Calculated properties

Mo(110) (clean surface), surface Mo atom (bonded to H and 10 Mo; level with the adsorbate-free surface's top heavy atom; one of 3 alike) beside the adsorbed product of the step NH2* → NH* + H* (earlier: NH2 is adsorbed alone), adsorbed at an areal density of 0.89/nm²; r2SCAN ΔSCF on r2SCAN+rVV10 geometries (remark: the product may have lower forms); Mo 3d5/2 core-electron binding energy (CEBE) from EF on a scale anchored to one measured line: 227.73 eV; Mo 3d5/2 BE shift from the substrate signal: -0.16 eV; initial-state component of the Mo 3d5/2 binding energy shift with respect to the substrate line: -0.02 eV; Mo 3d5/2 core-level shift from the substrate line (final-state part only): -0.14 eV